formula & system & method & remark & result \\
\hline
decomposition of chemisorbed or physisorbed CoH(PF$_3$)$_2$ to surface-bound Co(PF$_3$)$_2$ and H on Al/Co-terminated CoAl(110) & - & RPBE//rev-vdW-DF2 & this method puts whole depositions too far uphill & ΔE$_{rxn}$ (species adsorbed separately) -0.18 eV \\
the reaction chd* → cyclo[CH2CHCHCHCHCH]* + H* on Si-terminated tetragonal WSi2(112) & chd: 1,3-cyclohexadiene & optB88-vdW//rev-vdW-DF2 & not checked against measurements & ΔE$_{rxn}$ (species adsorbed separately) 0.01 eV \\
decomposition of chemisorbed or physisorbed CH$_3$NH to surface-bound CH$_2$NH and H on Al/Ir-terminated IrAl(110) & - & r2SCAN+rVV10//rev-vdW-DF2 & not checked against measurements & ΔE$_{rxn}$ (species adsorbed separately) -0.35 eV \\
Al(C$_2$H$_5$)$_3$I* → Al(C$_2$H$_5$)$_2$I* + C$_2$H$_5$* on Al-terminated γ-TiAl(110) & - & RPBE//rev-vdW-DF2 & this method puts whole depositions too far uphill & ΔE$_{rxn}$ (species adsorbed separately) -0.20 eV \\
H atom transfer from adsorbed CH$_2$N to the Si-terminated CoSi$_2$(111) surface, leaving HCN* & - & r2SCAN+rVV10//rev-vdW-DF2 & not checked against measurements & ΔE$_{rxn}$ (species adsorbed separately) 0.04 eV \\
SiF(CH$_3$)$_2$* fragmentation step giving SiFCH$_3$* + CH$_3$* on an Ir(111) slab & - & r2SCAN+rVV10//rev-vdW-DF2 & not checked against measurements & ΔE$_{rxn}$ (species adsorbed separately) -0.54 eV \\
reaction Ru(C2H5)Cp(CO)2* → Ru(C2H4)Cp(CO)2* + H* on Ru(10-15) & - & rev-vdW-DF2 & this method puts whole depositions too far uphill & ΔE$_{rxn}$ (species adsorbed separately) -1.53 eV \\
otherwise H-passivated Si(110) surface & reaction I* + H* → HI(g) (recombinative desorption) at two top atoms that surface each other across a trough (Si-I and Ge-H), 1.25 nm² supercell & r2SCAN+rVV10 & not checked against measurements & ΔE$_{rxn}$ (separated products) 2.89 eV \\
Y$_2$O$_3$ glass & reaction Y-O + HF → Y-F + H-O of one molecule with one Y-O bond, site-averaged over 3 representative bonds & PBE0-D3(BJ) on r2SCAN+rVV10 geometries & the same calculation in r2SCAN+rVV10 missed its lab check on reaction energies; a learned potential made the glass; the search is unsure in glasses with a metal; at some sites the attacked bond doesn't fully break & E(product) − E(empty glass) − E(free molecule) -0.96 eV \\
H-covered Ge(001)-2×1 & reaction BH3(g) + H* → BH2* + H2(g) (exchange with a surface group; the two bonds swap partners) at a surface Ge atom, 2.56 nm² cell & HSE06-D3(BJ)//r2SCAN+rVV10 & not checked against measurements & net reaction energy including product desorption, from separated reactants to separated products -0.19 eV \\
a-TiO$_2$ with an OH site density of 4.1 sites/nm² & reaction [C5H6N]* + Ru(tmm)(CO)3 → [C5H6N]Ru(tmm)(CO)2* + CO (Ru(tmm)(CO)3 = tricarbonyl(trimethylenemethane)ruthenium) at a full inhibitor layer of pyridine (bound by pyridine + H* → C5H6N*; 1.4 per nm²), less one molecule per cell,, surface cell area 1.46 nm² & r2SCAN+rVV10 & not checked against measurements; a product has no bond to the surface, and might desorb; one patch of a glass that a learned potential made & final-state energy with products adsorbed, relative to reactants at infinite separation 1.16 eV; net reaction energy with reactants and products at infinite separation 1.43 eV \\
a-HfO$_2$ with an OH site density of 6.7 sites/nm² & reaction O-H* + SiMe2(NMe2)2 → O-SiMe2(NMe2)* + HNMe2 (SiMe2(NMe2)2 = bis(dimethylamino)dimethylsilane), surface cell area 1.19 nm² & ωB97M-V//r2SCAN+rVV10 & not checked against measurements; one patch of a glass that a learned potential made & final-state energy with products adsorbed, relative to reactants at infinite separation -1.37 eV \\
bare TiN(100) & reaction C4H9S* → C4H9* + S* at a full inhibitor layer of butanethiol (bound by BuSH → C4H9S* + ½ H2; 5.6 per nm²), 1.78 nm² cell & rev-vdW-DF2//r2SCAN+rVV10 & r2SCAN+rVV10 missed its lab check on layers' densities and losses; the products may lie far above their lowest places & energy change of reaction, with the products still adsorbed 2.29 eV \\
Al(CH$_3$)$_3$* fragmentation step giving Al(CH$_3$)$_2$* + CH$_3$* on a θ-CuAl$_2$(001) slab terminated by Al & - & RPBE//rev-vdW-DF2 & this method puts whole depositions too far uphill & ΔE$_{rxn}$ (species adsorbed separately) -0.09 eV \\
reaction Pt(CH3C(O)CHC(CH2)O)(acac)* → Pt(acac)* + CH3C(O)CHC(CH2)O* on Si-terminated PtSi(011) (axes b < a < c) & acac: acetylacetonate & optB88-vdW//rev-vdW-DF2 & this method puts whole depositions too far uphill & ΔE$_{rxn}$ (species adsorbed separately) -1.12 eV \\
Ta(CH$_3$)$_3$Cl* dissociation into Ta(CH$_3$)$_2$Cl* + CH$_3$* on the nitrogen-terminated (10$\bar{1}$1) surface of ε-TaN & - & RPBE//rev-vdW-DF2 & this method puts whole depositions too far uphill & ΔE$_{rxn}$ (species adsorbed separately) -0.50 eV \\
reaction TiF4* + SiI3* → TiF3* + SiFI3* on Si-terminated C49-TiSi2(021) (axes a < c < b) & - & RPBE//rev-vdW-DF2 & this method puts whole depositions too far uphill; the surface itself rearranges; an adsorbate has partly split & ΔE$_{rxn}$ (species adsorbed separately) 0.13 eV \\
bare W(110) & reaction HfCl4 → HfCl3* + Cl* at a full inhibitor layer of butanethiol (bound by BuSH → C4H9* + S* + ½ H2; 2.7 per nm²), less one molecule per cell,, 1.48 nm² cell & r2SCAN+rVV10 & not checked against measurements & final-state energy with products adsorbed, relative to reactants at infinite separation -2.66 eV \\
Ta(110) with 0.8 Cl per nm² on its terrace & etch step *TaCl3 + *Cl → TaCl4(g) (the Ta is an adatom, and takes Cl from the terrace), 1.23 nm² cell & RPBE//r2SCAN+rVV10 & not checked against measurements; the open-shell product is less sure & reaction energy including product desorption 3.11 eV \\
reaction N2* → 2 N* on Si-terminated MnP-type RhSi(011) (axes b < a < c) & - & r2SCAN+rVV10//rev-vdW-DF2 & not checked against measurements & ΔE$_{rxn}$ (species adsorbed separately) 1.59 eV \\
organosilicate glass (SiCOH) with 25% of its bridges as Si-CH$_2$-Si (Si$_{32}$C$_{16}$O$_{48}$H$_{32}$ model) & reaction Si-O + NH3 → Si-NH2 + H-O of one molecule with one Si-O bond, attack at the Si of one SiO2C2 unit, 1.64 Å bond taken as typical, leaving O shared by 2 Si with a bridging angle of 131° & PBE0-D3(BJ) on r2SCAN+rVV10 geometries & the same calculation in r2SCAN+rVV10 missed its lab check on reaction energies; the glass is a bond-switching model; other bonds change too & E(product) − E(empty glass) − E(free molecule) 1.44 eV \\
dissociation of adsorbed CH$_2$CHCH into adsorbed CHCHCH and H on Ni(111) & - & r2SCAN+rVV10//rev-vdW-DF2 & not checked against measurements & ΔE$_{rxn}$ (species adsorbed separately) -0.06 eV \\
elementary step Si$_2$_ads → 2 Si_ads at the Al-terminated RuAl(100) surface & - & r2SCAN+rVV10//rev-vdW-DF2 & not checked against measurements & ΔE$_{rxn}$ (species adsorbed separately) 0.28 eV \\
dried amorphous SiO2, with strained, exposed Si and 1.4 free OH per nm² & reaction O-H* + PCl3 → O-PCl2* + HCl, 1.45 nm² cell & rev-vdW-DF2//r2SCAN+rVV10 & not checked against measurements; one patch of a glass that a learned potential made; the slab has a lower form & final-state energy with products adsorbed, relative to reactants at infinite separation -0.55 eV; net reaction energy with reactants and products at infinite separation -0.35 eV; energy of desorption of the volatile product 0.20 eV \\